formula & space group & case & functional & calculated band-gap energy [eV] \\
\hline
La3MnAlS7 & P63 & no spin & hybrid DFT (HSE06) & 0.00 \\
C3H5N9 & P-1 & -1.5% biaxial strain in the (001) plane & HSEsol & 4.59 \\
Cu1 S1 Te1 Y1 & No. 14 & +2.25% [010]/[100] shear strain & DFT (r2SCAN) & 0.71 \\
C4 Hf1 Si4 Sn1 & No. 8 & biaxial ε_∥ = -3%, (001) plane & hybrid DFT (HSE06) & 0.00 \\